{"compound": "ordered ZnTe0.75Se0.25", "space_group": "P-43m, cubic", "system": "(110) slab, terminated by Zn2TeSe over Zn2Te2, from the bulk band edges", "method": "HSE06 hybrid DFT", "ionization potential [eV]": 5.70}
{"compound": "thortveitite-type Mn2As2O7", "system": "(001) slab, terminated by half a plane of Mn over 2 O, from the bulk band edges", "method": "r2SCAN+U", "ionization potential [eV]": 6.47}
{"compound": "ordered Sb2Se2.25S0.75", "space_group": "P-1, triclinic", "system": "(001) slab, terminated by 2 Se over 2 Sb and Se, from the bulk band edges", "method": "HSE06 hybrid DFT", "ionization potential [eV]": 5.55}
{"compound": "CaIr2P2", "space_group": "P3_221, trigonal", "system": "(10-10) slab, terminated by half a plane of P over P and Ir, from the bulk band edges", "method": "r2SCAN meta-GGA", "ionization potential [eV]": 5.00}
{"compound": "Hg2Cd2ZnSe5", "space_group": "I-4m2", "system": "(100) surface, ending in Hg2Cd2ZnSe5 over Hg2Cd2ZnSe5, from the bulk band edges", "method": "r2SCAN+rVV10", "ionization potential [eV]": 5.67}
{"compound": "orthorhombic SiSe2", "space_group": "Ibam, orthorhombic", "system": "(010) slab, terminated by Se over Si, from the bulk band edges", "method": "r2SCAN+rVV10", "ionization potential [eV]": 5.87}
{"compound": "Sr3V2H2O5", "space_group": "Immm, orthorhombic", "system": "(001) slab, terminated by O over Sr, from the bulk band edges", "method": "HSE06 hybrid DFT", "ionization potential [eV]": 3.14}
{"compound": "NaNiF3", "space_group": "Pnma, orthorhombic", "system": "(010) slab, terminated by NaF over F, from the bulk band edges", "method": "r2SCAN+U", "ionization potential [eV]": 6.61}
{"compound": "pyroxene-type BiGaO3", "system": "(100) slab, terminated by half a plane of O over O and BiGa, from the bulk band edges", "method": "r2SCAN meta-GGA", "ionization potential [eV]": 5.86}
{"compound": "LaEr3S6", "space_group": "P21/m", "system": "(30-1) surface, ending in 2 S over S, from the bulk band edges", "method": "r2SCAN meta-GGA", "remark": "4f levels left out", "ionization potential [eV]": 6.28}
{"compound": "Y2NiAlO6", "space_group": "P2_1/c, monoclinic", "system": "(001) slab, terminated by half a plane of O over NiAl, from the bulk band edges", "method": "HSE06 hybrid DFT", "ionization potential [eV]": 6.99}
{"compound": "scheelite-type HfSiO4", "space_group": "I4_1/a, tetragonal", "system": "(101) slab, terminated by O over Si, O, O and HfO, from the bulk band edges", "method": "HSE06 hybrid DFT", "ionization potential [eV]": 9.30}